DFT results

SbTeSe4 (space group P2/m) by r²SCAN+D4 => bulk modulus 31 GPa
Zr2TiN (space group Immm) by r2SCAN meta-GGA => bulk modulus 148 GPa
Zn2Ag13 (space group C2/m) by r2SCAN meta-GGA => bulk modulus 104 GPa
rhombohedral Cr2Se3 by r2SCAN meta-GGA => bulk modulus 62 GPa
ErAgRb2Cl6 (space group Fm-3m) by r²SCAN+rVV10 => bulk modulus 32 GPa
Hg4NaRb (space group P6/mmm) by r²SCAN+rVV10 => bulk modulus 21 GPa
LaCu2Sb2 (space group P4/nmm) by r²SCAN+rVV10 => bulk modulus 84 GPa
CaCu2Si2 (space group I4/mmm) by r2SCAN meta-GGA => bulk modulus 101 GPa [expt.: bulk modulus 93 GPa]
CdK6O4 (space group P63mc) by r²SCAN+rVV10 => bulk modulus 42 GPa
AcTaO4 (space group Cmc21) by r2SCAN meta-GGA => bulk modulus 147 GPa
Ga2Mg4Ca (space group Cmmm) by r2SCAN meta-GGA => bulk modulus 44 GPa
Al3Zr2 (space group Fdd2) by r²SCAN+rVV10 => bulk modulus 117 GPa
NiSn(BO3)2 (space group R-3) by r2SCAN meta-GGA => bulk modulus 178 GPa
Pt2NaSe3 (space group P-3m1) by r²SCAN+rVV10 => bulk modulus 40 GPa
Cu2RhSr2 (space group Immm) by r2SCAN meta-GGA => bulk modulus 55 GPa
Ru3TiBa4O12 (space group R-3m) by r2SCAN meta-GGA => bulk modulus 133 GPa
Cu4Sc3Si4 (space group Immm) by r2SCAN meta-GGA => bulk modulus 129 GPa
Zr5Si2Te2 (space group Cmce) by r2SCAN meta-GGA => bulk modulus 109 GPa
FeZrSi2 (space group Cmce) by r2SCAN meta-GGA => bulk modulus 140 GPa
Ti2Li2Sb2O (space group I4/mmm) by r²SCAN+rVV10 => bulk modulus 61 GPa
Ba2Cd2(PO4)2(SeO3) (space group P21/c) by r2SCAN meta-GGA => bulk modulus 45 GPa
Y2N (space group R-3m) by r²SCAN+D4 => bulk modulus 81 GPa
Bi4Si3O12 (space group I-43d) by r²SCAN+rVV10 => bulk modulus 73 GPa
Rh3Li (space group Imm2) by r2SCAN meta-GGA => bulk modulus 200 GPa
AgIrSc2 (space group Fm-3m) by r²SCAN+rVV10 => bulk modulus 137 GPa
Cu2Mg4La (space group P42/mnm) by r2SCAN meta-GGA => bulk modulus 53 GPa
Al2PbS4 (space group Cccm) by r2SCAN meta-GGA => bulk modulus 40 GPa
Al8Mg9Ca3Si12O48 (space group C2) by r2SCAN meta-GGA => bulk modulus 172 GPa
NaKSi2O5 (space group P21/c) by r2SCAN meta-GGA => bulk modulus 45 GPa
fct PtCo by r2SCAN meta-GGA => bulk modulus 230 GPa
TcNb3 (space group P4/mmm) by r2SCAN meta-GGA => bulk modulus 211 GPa
Nb5Ge3 (space group I4/mcm) by r2SCAN meta-GGA => bulk modulus 190 GPa